Computed values

Ru$_{2}$RhNi$_{2}$Al$_{5}$ (110) surface in P4mm, film 8.4 angstroms in thickness by PBEsol -> density of states within about 0.2 eV of the Fermi level 0.621 states/eV per atom
SnTe in P63/mmc, (10-10) surface, 11.2 Å film by mBEEF -> density of states within about 0.2 eV of the Fermi level 0.194 states/eV per atom